First-principles data

Rh3Pt (space group Pm-3m, #221); HSE06; average DOS within approximately ±0.2 eV of the Fermi level: 1.012 states/eV per atom; mean Fermi velocity ⟨vF⟩: 5.456 10⁵ m/s
chalcopyrite CuTlTe2, (001) in-plane biaxial strain of -1.5%; LDA; average DOS within approximately ±0.2 eV of the Fermi level: 0.101 states/eV per atom; energy difference ΔE with respect to the unstrained lattice: 2.335 meV atom⁻¹; ⟨σ∥⟩ (tension positive): -0.848 GPa